Computed values

| crystal | space group | case | functional | magnetization M [μ_B/atom] |
|---|---|---|---|---|
| TiNi2Sn | Fm-3m | on the lattice of ScNi2Sn | WC | 0.0 |
| WCo$_{2}$Ag | P4/mmm, No. 123 | cell parameters taken from TaCo$_{2}$Ag | DFT (PBEsol) | 0.0 |